{"formula": "LiSr2RuO6", "sg": "Fm-3m", "case": "neutral Li-on-Ru antisite, 40-atom cell", "xc": "OFR2", "average DOS within approximately ±0.4 eV of the Fermi level [states/eV per atom]": 0.651}
{"formula": "PtSi2Ti2", "sg": "No. 127", "case": "neutral vacancy on the titanium sublattice (V_Ti), 30-atom supercell", "xc": "r2SCAN meta-GGA", "average DOS within approximately ±0.4 eV of the Fermi level [states/eV per atom]": 0.525}
{"formula": "STi3", "sg": "No. 63", "xc": "r2SCAN meta-GGA", "average DOS within approximately ±0.4 eV of the Fermi level [states/eV per atom]": 0.736}
{"formula": "CaScSn6", "sg": "P4/mmm", "case": "Hf substituting for Ca, 1 in 4", "xc": "r2SCAN meta-GGA", "remark": "doubtful", "average DOS within approximately ±0.4 eV of the Fermi level [states/eV per atom]": 0.450}
{"formula": "IrNi3Se8", "case": "neutral Se vacancy (next to 3 Ni) in a sheet, 36-atom cell", "xc": "HISS", "average DOS within approximately ±0.4 eV of the Fermi level [states/eV per atom]": 0.282}
{"formula": "MgCoNi2C", "sg": "P4/mmm", "xc": "DFT-LDA", "average DOS within approximately ±0.4 eV of the Fermi level [states/eV per atom]": 0.651}
{"formula": "As2Ga3N2Y", "sg": "No. 25", "xc": "r2SCAN+rVV10", "average DOS within approximately ±0.4 eV of the Fermi level [states/eV per atom]": 0.107}
{"formula": "ordered Zr4PtIn1.5Ga1.5", "sg": "No. 139", "xc": "vdW-DF2", "remark": "doubtful: the cells may differ in a second way, such as a distortion that only some of them made, so their differences needn't come from the stated change", "average DOS within approximately ±0.4 eV of the Fermi level [states/eV per atom]": 0.709}
{"formula": "Ag5Au4InSn2", "sg": "No. 156", "xc": "HSE06 hybrid DFT", "average DOS within approximately ±0.4 eV of the Fermi level [states/eV per atom]": 0.269}
{"formula": "ordered Mg0.5Zn0.5Ni2", "sg": "No. 216", "xc": "DFT-LDA", "average DOS within approximately ±0.4 eV of the Fermi level [states/eV per atom]": 0.947}
{"formula": "SiTa2", "sg": "No. 140", "xc": "AM05", "average DOS within approximately ±0.4 eV of the Fermi level [states/eV per atom]": 0.589}
{"formula": "AgCu2Ni", "sg": "No. 139", "case": "neutral antisite copper on the silver sublattice (Cu_Ag), 32-atom supercell", "xc": "r2SCAN meta-GGA", "average DOS within approximately ±0.4 eV of the Fermi level [states/eV per atom]": 0.604}
{"formula": "MgYAu2", "sg": "P63/mmc", "xc": "mBEEF", "average DOS within approximately ±0.4 eV of the Fermi level [states/eV per atom]": 0.501}
{"formula": "AuMn3N", "sg": "No. 221", "case": "substitutional carbon on the nitrogen site (C_N), on 1 of 8 sublattice sites", "xc": "mTASK", "remark": "not the ground state", "average DOS within approximately ±0.4 eV of the Fermi level [states/eV per atom]": 0.275, "spin polarization P close to the Fermi level [%]": -38.64, "net μ_spin per cell [Bohr magnetons]": 92.32, "highest spin moment of any atom [Bohr magnetons]": 3.951}
{"formula": "ordered Sr1.75Ca0.25RuGa", "sg": "No. 160", "xc": "r2SCAN+D3(BJ)-ATM", "average DOS within approximately ±0.4 eV of the Fermi level [states/eV per atom]": 0.649}
{"formula": "Ga7PdY2", "sg": "No. 99", "case": "neutral hydrogen interstitial (H_i), 30-atom supercell", "xc": "r2SCAN+D3(BJ)-ATM", "average DOS within approximately ±0.4 eV of the Fermi level [states/eV per atom]": 0.264}